Calculated properties

Compound; Symmetry; Case; Theory; Remark; Surface energy γ [J/m²]; lab value
TiSiC2; #156; (11-20) surface, 6.5 Å film; PET-OMat-S (machine-learned potential); -; 1.79; -
In3PAsSb; #156; (11-20) surface, 4.4 Å film; PET-MAD-S 1.6+D3(BJ) (machine-learned potential); -; 0.56; -
In3GaN4; #8; (010) surface, 3.4 Å film; PBEsol+D3(BJ); doubtful: it includes the strain energy of another functional's geometry; 1.54; -
In3GaAs4; #8; (010) surface, 8.5 Å film; PBEsol; -; 0.54; -
zinc-blende AlP; F-43m; (110) surface, 15.5 Å film; r2SCAN; doubtful: it includes the strain energy of another functional's geometry; 1.05; -
MgCdTe2; #122; (110) surface, 6.9 Å film; optB88-vdW; doubtful: it includes the strain energy of another functional's geometry; 0.44; -
brookite (titanium(IV) oxide); -; (010) surface, 13.8 Å film; PBE; doubtful: it includes the strain energy of another functional's geometry; 0.91; TiO2 (brookite, Pbca): mean surface energy 1 J/m² (calorimetry)
Al2Cu; P-3m1; (0001) surface, 6.2 Å film; optB88-vdW; doubtful: it includes the strain energy of another functional's geometry; 1.16; -
C40 tantalum disilicide; #180; (0001) surface, 6.6 Å film; PBEsol; -; 2.60; -
Al2Si2O7; #15; (001) surface, 13.2 Å film; r2SCAN; -; 1.65; -
Ti2CO; #166; (11-20) surface, 4.5 Å film; LDA; -; 3.27; -
Na6ZnSn2; #12; (010) surface, 10.9 Å film; r2SCAN; doubtful: it includes the strain energy of another functional's geometry; 0.43; -